Formula  Symmetry  System  Functional  Result  observed
NiSiZr2  P21/m  -  MACE-MPA-0 (machine-learned potential)  softest optical mode frequency at q = 0 (negative if unstable) 90.59 cm^-1  -
Be2Cd2S3Se  Pm  -  r2SCAN meta-GGA  softest optical mode frequency at q = 0 (negative if unstable) 50.08 cm^-1; average ε∞ 5.508; long-wavelength refractive index n∞ averaged over polarisation directions 2.347  -
magnesium selenide  P3m1  -  DFT (PBEsol)  softest optical mode frequency at q = 0 (negative if unstable) 30.17 cm^-1; average ε∞ 4.757; long-wavelength refractive index n∞ averaged over polarisation directions 2.181; optical birefringence (extraordinary minus ordinary) 0.019  MgSe (rock salt, Fm-3m): refractive index 2.44 (at 589 nm); MgSe (rock-salt, Fm-3m): electronic permittivity 5.95
PdPt6Ti  P4/mmm  +1% isotropic strain within the (001) plane  EAM (force field)  softest optical mode frequency at q = 0 (negative if unstable) 65.23 cm^-1  -
SSe2Sn3  C2/c  -  r2SCAN meta-GGA  softest optical mode frequency at q = 0 (negative if unstable) -69.67 cm^-1  -
CdClIO2PbSr  Cm  -  MACE-MPA-0 (machine-learned potential)  softest optical mode frequency at q = 0 (negative if unstable) 51.39 cm^-1  -
BaCaF4  I41/amd  on the lattice of SrCaF4  PET-MAD-S 1.6 (machine-learned potential)  softest optical mode frequency at q = 0 (negative if unstable) 116.2 cm^-1  -
AgLiHgSiS4  I-4  on the lattice of AgLiHgSiSe4  Hartree-Fock+SOC  softest optical mode frequency at q = 0 (negative if unstable) 31.15 cm^-1  -